Simulation summary

We ran DFT (r2SCAN) on MgCa8Sr2 [No. 12] and found that its D(EF) is 0.87 per eV per atom.

When AlCrRu2 [No. 123] is calculated with DFT (r2SCAN), the D(EF) is 0.94 per eV per atom.

When AlAg2La6 [No. 71] is calculated with DFT (r2SCAN), the D(EF) is 1.22 per eV per atom.

We ran DFT (r2SCAN) on NiYGe3 [No. 107] and found that its D(EF) is 0.20 per eV per atom.

When Al4AgPt3La2 [No. 115] is calculated with DFT (r2SCAN), the D(EF) is 0.68 per eV per atom.

We ran DFT (r2SCAN) on V2PdPt5 [Pbam] and found that its D(EF) is 0.91 per eV per atom.

When Zn2AuRu [No. 123] is calculated with DFT (r2SCAN), the D(EF) is 0.56 per eV per atom.

We ran DFT (r2SCAN) on Pd2MnNb [No. 123] and found that its D(EF) is 0.41 per eV per atom.